Calculated properties

Task: estimate the PBE result for Li2MnCoP2 (space group P-4m2) (-1% biaxial strain in the (001) plane).
Answer: lattice parameter a 3.668 Å, unit cell dimension c 5.928 Å, theoretical density 3.950 g/cc, average distance from each atom to its closest neighbor 2.352 Å, minimum distance from Li to its nearest neighbors 2.615 Å and longest Li bond length in the first coordination shell 2.758 Å

Q: What does r²SCAN give for ordered Mg0.2Zn0.8O (space group R-3m) ((0001) plane strained biaxially by -1.5%)?
A: The lattice parameter a is 2.969 Å, the unit cell dimension c is 37.29 Å, the theoretical density is 6.402 g/cc, the average distance from each atom to its closest neighbor is 2.112 Å, the minimum distance from Zn to its nearest neighbors is 2.123 Å and the longest Zn bond length in the first coordination shell is 2.133 Å.